transition-state theory on HSE06-D3(BJ)//r2SCAN+rVV10 predicts that the reaction Sn-O-H* + SiH(NMe2)3 → Sn-O-SiH(NMe2)2* + HNMe2 (next cycle's ligand exchange; following O-H* + SnCl4 → O-SnCl3* + HCl and then O-SnCl3* + H2O → O-SnCl2(OH)* + HCl and then O-SnCl2(OH)* + H2O → O-SnCl(OH)2* + HCl and then O-SnCl(OH)2* + H2O → O-Sn(OH)3* + HCl; the grafted Sn is bonded to one O and one OH of the surface) on α-cristobalite SiO2(101) at a hydroxyl coverage of 4.9 nm⁻² (one OH per silanol Si) (1.63 nm² surface cell) (remark: r2SCAN+rVV10 missed its lab check on barriers; a lower path may exist; the barrier may be largely the molecule's release from another site; the starting surface has a lower form) has a base-10 log of the elementary-step rate constant, in s⁻¹, from the adsorbed initial state at 100 °C of 5.8, a base-10 log of the elementary-step rate constant, in s⁻¹, from the adsorbed initial state at 200 °C of 7.3, a base-10 log of the elementary-step rate constant, in s⁻¹, from the adsorbed initial state at 300 °C of 8.3 and a base-10 log of the elementary-step rate constant, in s⁻¹, from the adsorbed initial state at 400 °C of 9.0.